ScMgPd [I4mm] | r²SCAN | absolute value of eQV_zz/h at the magnesium nucleus 0.683 MHz | Mg NQR frequency ν_NQR (highest line) 0.205 MHz | EFG tensor eigenvalue Vzz for Pd -3.16 ×10²¹ V/m² | (Vxx − Vyy)/Vzz at the Pd site 0.00 | absolute value of eQV_zz/h at the palladium nucleus 50.5 MHz | Pd NQR frequency ν_NQR (highest line) 15.1 MHz